First-principles data

At the OFR2 level, GaTiB (P$\bar{6}$m2, #187) (+1% (0001) biaxial strain, out-of-plane dimension fixed) shows an electronic density of states near the Fermi level (within about 0.2 eV) of 0.167 states/eV per atom, a Fermi-surface average of v$_F$ of 3.090 10⁵ m/s, a strain energy per atom of 3.208 meV per atom and a mean in-plane stress (negative in compression) of 4.683 GPa.

At the vdW-DF-cx level, IrBa$_2$O$_3$ (Immm, #71) shows an electronic density of states near the Fermi level (within about 0.2 eV) of 0.273 states/eV per atom.